Formula & Symmetry & Method & Shear modulus [GPa] & Modulus of elasticity in tension [GPa] \\
\hline
rhombohedral ScZrFe$_3$Ru & R3m, no. 160 & PBEsol & 63 & 168 \\